Formula  Symmetry  Theory  Remark  Result
CoInTeO6  P312  r2SCAN+U  -  highest phonon frequency 758 cm-1; highest longitudinal phonon frequency at gamma 742 cm-1; mean phonon frequency 421 cm-1; Debye temperature of the mean phonon frequency 807 K; widest phonon gap 102 cm-1; zero point energy 78.2 meV/atom
half-Heusler BiPtSc  -  r2SCAN  may be too low, without LO-TO splitting  highest phonon frequency 243 cm-1
NiO8S2Sr  R-3  r2SCAN+U  -  highest phonon frequency 1210 cm-1; highest longitudinal phonon frequency at gamma 1202 cm-1; mean phonon frequency 488 cm-1; Debye temperature of the mean phonon frequency 937 K; widest phonon gap 336 cm-1; zero point energy 90.8 meV/atom
FrLuMo2O8  P-3m1  r2SCAN+U  -  highest phonon frequency 977 cm-1; mean phonon frequency 341 cm-1; Debye temperature of the mean phonon frequency 653 K; widest phonon gap 430 cm-1; zero point energy 63.3 meV/atom; isochoric specific heat at 298 K 0.322 J/(g K)